Formula; Symmetry; Functional; Volume [Å³ per atom]
Zn₃Se₂Te; Cc, monoclinic; PET-OMAD-S (machine-learned potential); 24.1
Pd₄La₂P₃; I4̄m2, tetragonal; MACE-MPA-0 (machine-learned potential); 19.1
YGe2; Fddd; r²SCAN; 21.7
Bi₂Sb₃GaTe₉; Cm, monoclinic; rev-vdW-DF2; 32.6
AgSbS₃; C2/m, monoclinic; r²SCAN; 24.1
AsP; P2₁/m, monoclinic; r2SCAN+D4; 23.6
Ga₂Rh₂Y; P4/nmm, tetragonal; PET-OMAD-S (machine-learned potential); 17.4
Ag₂PtPdO₄; P2/m, monoclinic; GGA-PBEsol; 13.1
RbCsTeCl₄Br₂; I4̄m2, tetragonal; HSE; 35.0
CoIr; R3̄m, rhombohedral; GGA-PBEsol; 12.5
IrUSi₃; I4mm, tetragonal; r²SCAN; 17.1
Ga₂CuPd₃; P4/mmm, tetragonal; GGA-PBEsol; 13.8
GaAlSbAs; Cm; GGA-PBEsol; 25.7
MgPt2In; I4/mmm; GGA-PBEsol; 16.3
Ni₃CoFe₁₂; Pm3̄m, cubic; GGA-PBEsol; 11.1
InZn₆Sr₂; P3̄m1, trigonal; r²SCAN; 21.1